Calculated properties

## InAl3P3As [Amm2], at 1 GPa
r²SCAN results
remark: without LO-TO splitting
highest zone-center phonon frequency: 424 cm-1

## LaPdSi [#109]
r²SCAN results
lattice constant a: 4.282 Å
lattice constant c: 14.67 Å
density: 6.750 g/cm³
mean distance to the nearest neighbour: 2.708 Å

## Y2AgHgGa4Al2 [C222]
vdW-DF3-opt2 results
volume: 19 Å³/atom

## MgScPt [Cmcm], -4.5% biaxial strain in the (001) plane
r²SCAN+SOC results
density of states within about 0.2 eV of the Fermi level: 0.555 states/eV per atom
energy relative to the unstrained cell: 43.78 meV/atom
mean in-plane stress, positive in tension: -8.541 GPa

## AuBO2 [#12], lattice fixed to that of AgBO2
HSE results
calculated band gap: 2.5 eV

## LaPbSbO6 [#149]
DD-RSH-CAM results
calculated band gap: 5.0 eV

## Sr2AsCl [R-3m]
HSE results
formation energy: -1.8 eV/atom

## La2NiAs2 [#139]
DFT-LDA results
volume: 25 Å³/atom

## SbGa2Al3As6 [#156]
r²SCAN+SOC results
volume: 25 Å³/atom

## Al5N3O3 [#25]
SOGGA results
mean electron effective mass: 0.52 m_e

## Ni2CuSi [#139]
GGA-PBEsol results
bulk modulus: 219 GPa

## Hf2TiNbN4 [#10]
MACE-MPA-0 (machine-learned potential) results
bulk modulus: 270 GPa

## LaIr2B2N [I4/mmm], +0.8% uniaxial strain along [001]
optB88-vdW results
volume: 13 Å³/atom

## CaTiF6 [#225]
r²SCAN+D3(BJ)-ATM results
lowest optical phonon at the zone centre (negative if imaginary): -28.25 cm⁻¹
mean electronic relative permittivity: 2.054
long-wavelength refractive index (mean over directions): 1.433
birefringence (extraordinary less ordinary index): 0.000

## HgSbP [Cm]
r²SCAN+D3(BJ) results
lattice constant a: 6.397 Å
lattice constant b: 3.693 Å
lattice constant c: 7.457 Å
density: 6.950 g/cm³
mean distance to the nearest neighbour: 2.842 Å
β of the conventional cell: 106.6 °

## CdHgBe2Te4 [#156]
DSH results
calculated smallest direct gap: 1.645 eV

## ZrTiFe2 [P4/mmm]
GGA-PBEsol results
remark: doubtful
mean Fermi velocity: 2.461 10⁵ m/s

## Cs2NaGaF6 [#225]
GGA-PBEsol results
calculated smallest direct gap: 6.151 eV

## GaPSe4 [P-42c], at 1.5 GPa
PET-OMat-S+D3(BJ) (machine-learned potential) results
remark: without LO-TO splitting
highest zone-center phonon frequency: 429 cm-1

## Al2Ge2Se3S [#42]
HSE results
calculated band gap: 0.0 eV

## RhAl5 [#189]
r²SCAN results
remark: doubtful
Drude plasma energy (along c): 5.221 eV

## B3PAsSb [P3m1], -1.6% uniaxial strain along [0001]
GGA-PBEsol results
calculated smallest direct gap: 1.448 eV

## BaSrIrNiO6 [F-43m]
r²SCAN results
highest zone-centre vibration of the computed cell: 735.8 cm⁻¹
largest spin moment on one atom: 1.771 μB

## BaCd2Pb3S6 [#12]
GGA-PBEsol results
formation energy: -0.8 eV/atom

## Cd2SnS2Te [#156], lattice fixed to that of Pb2SnS2Te
HSE results
calculated band gap: 0.5 eV

## Zr2PtS3Se3 [P3m1]
rVV10 results
lowest optical phonon at the zone centre (negative if imaginary): 24.15 cm⁻¹

## Hg4SiGe3Te4 [#156], -2.25% (0001) biaxial strain
r²SCAN+SOC results
density of states within about 0.4 eV of the Fermi level: 0.276 states/eV per atom
mean in-plane stress, positive in tension: -0.749 GPa

## Sn3S2Se4 [#164], ε_biax = +4.5% in the (0001) plane, all other strains zero
PET-OMAD-S+D3(BJ) (machine-learned potential) results
remark: doubtful: it relaxed to a cell whose proportions differ from the given one's by over 8%; without LO-TO splitting
highest zone-center phonon frequency: 281 cm-1

## BaTiPb2O6 [#99]
SevenNet-l3i5 (machine-learned potential) results
lowest optical phonon at the zone centre (negative if imaginary): -84.84 cm⁻¹

## Sc2Ge2Se7 [#12]
rSCAN results
density of states within about 0.4 eV of the Fermi level: 0.194 states/eV per atom

## MgAgCl3 [R-3], +4.5% biaxial strain in the (0001) plane
r²SCAN+D3(BJ)-ATM results
calculated smallest direct gap: 3.751 eV

## Cs2AsCl5 [I4mm]
r²SCAN results
density: 3.069 g/cm³
mean distance to the nearest neighbour: 2.706 Å
lattice constant a: 7.732 Å
lattice constant c: 9.378 Å
mean distance from the Cs site to its 10 nearest neighbours: 3.660 Å